{"formula": "clean c-TaN(100), distorted", "case": "full inhibitor layer of butylphosphonic acid (bound by BuPO3H2 → PC4H10O3* + ½ H2), 1.54 nm² supercell, coverage of 5.2 molecules/nm²", "xc": "r²SCAN+rVV10", "remark": "its electronic state is in doubt; r2SCAN+rVV10's magnetism here may be an artefact", "diameter of the largest hole left once the weakest-bound molecule is removed [Å]": 1.0, "covered area fraction (van der Waals spheres)": 1, "largest pinhole diameter [Å]": 0.0, "average adsorbate height above the surface (to the top atom of each molecule) [Å]": 8.1}
{"formula": "bare Ru(0001)", "case": "full inhibitor layer of octylphosphonic acid (bound by OctPO3H2 → PC8H18O3* + ½ H2), 1.57 nm² cell, 5.7 molecules per nm²", "xc": "r²SCAN+rVV10", "diameter of the largest hole left once the weakest-bound molecule is removed [Å]": 0.5}